compound  case  functional  remark  theoretical doped-minus-undoped band gap difference using the host-like band edges [eV]
Br-doped ZnO (P63mc, 2.78% of O sites substituted, 1.2×10²¹ cm⁻³)  neutral dopants in a periodic supercell, undoped r2SCAN lattice parameters, without SOC  LAK on r2SCAN geometries  the same calculation in HSE06 missed its lab check  0.026
SnO₂:Sb (P42/mnm, 3.12% of Sn sites, [Sb] = 8.6×10²⁰ cm⁻³)  neutral dopants in a periodic supercell, undoped r2SCAN lattice parameters, without SOC  LAK on r2SCAN geometries  the same calculation in HSE06 missed its lab check  -0.111
Hf-doped ZnO (P63mc, 6.25% of Zn sites substituted, 2.6×10²¹ cm⁻³)  neutral dopants in a periodic supercell, undoped r2SCAN lattice parameters, without SOC  DFT-r2SCAN  the same calculation in HSE06 missed its lab check  -0.204
H-doped ZnO (P63mc, 2.78% of O sites substituted, 1.2×10²¹ cm⁻³)  periodic impurity array (q = 0), undoped r2SCAN latt. params., site sym. 3m, w/o SOC  DFT-r2SCAN  the same calculation in HSE06 missed its lab check; another form is close in energy, and other methods may prefer it  0.215